Computed values

HgGeSb₂ (space group I4̄2d), Al substitutional on Ge (AlGe), 1 out of 10 / PBEsol / average DOS within approximately ±0.4 eV of the Fermi level 0.241 states/eV per atom
YCu₆O₈Cl (space group Fm3̄m), neutral Cu vacancy (VCu), 32-atom simulation cell / r2SCAN / average DOS within approximately ±0.4 eV of the Fermi level 0.403 states/eV per atom
delafossite RhPdO₂, neutral Rh vacancy (VRh), 28-atom simulation cell / HSE12s (remark: doubtful: a missing or small moment may come from starting with too little spin, or none) / average DOS within approximately ±0.4 eV of the Fermi level 0.333 states/eV per atom
Ti₂GaC MAX phase (space group P6₃/mmc), Ta substitutional on Ti (TaTi), 1 out of 16 / HSEsol / average DOS within approximately ±0.4 eV of the Fermi level 0.261 states/eV per atom
A15 Mo₃Ir, Cd substitutional on Mo (CdMo), 1 out of 24 / PBEsol / average DOS within approximately ±0.4 eV of the Fermi level 0.985 states/eV per atom
Ir₂Ni₄In₂C (space group P4/mmm), neutral In-on-Ir antisite (InIr), 36-atom simulation cell / r2SCAN (remark: doubtful: the average over energy may be far from the value at the Fermi level itself, and can even change the other way) / average DOS within approximately ±0.4 eV of the Fermi level 0.458 states/eV per atom
Ta₄Nb₂TiC₇ (space group Cm), neutral C vacancy (VC) (site 7 of 7), 42-atom simulation cell / r2SCAN / average DOS within approximately ±0.4 eV of the Fermi level 0.336 states/eV per atom
cubic zirconium carbide, Ce substitutional on Zr (CeZr), 1 out of 16 / r2SCAN / average DOS within approximately ±0.4 eV of the Fermi level 0.162 states/eV per atom
Ti₈In₂C₃N₃ (space group P3̄m1) / r2SCAN+D3(BJ)-ATM / average DOS within approximately ±0.4 eV of the Fermi level 0.328 states/eV per atom
MnAl₁₀Au₂ (space group C2/m), far configuration / TPSS / average DOS within approximately ±0.4 eV of the Fermi level 0.449 states/eV per atom / spin polarization P close to the Fermi level -21.14 % / total magnetic moment per cell 1.606 μB / largest atomic spin magnetic moment 1.647 μB
D022 NbPd₃ (space group I4/mmm), Ge substitutional on Pd (GePd) (site 1 of 2), doped with 16.7% germanium / PBEsol / average DOS within approximately ±0.4 eV of the Fermi level 0.614 states/eV per atom
MgCu4Sn-type MgLaNi₄ / LDA / average DOS within approximately ±0.4 eV of the Fermi level 0.831 states/eV per atom